Simulation summary

Within PBE, Zn3InGaO6 [R3m, rhombohedral] is found to have a formation energy of -1.57 eV/atom.
calcium disulfide [I4/mmm, tetragonal] was studied in PBE0@PBE, where its computed direct band gap equals 3.251 eV.
Pb2TeS [R-3m, rhombohedral] was studied in PET-MAD-S 1.6 (machine-learned potential), where its cell volume per atom equals 30.8 Å³ per atom.
Within revPBE+D3(BJ), Zn2GeSiN4 [Pc] (+3% biaxial strain in the (010) plane, other dimensions held) (remark: doubtful) is found to have a hole effective mass mh* harmonically averaged over directions of 1.138 m_0.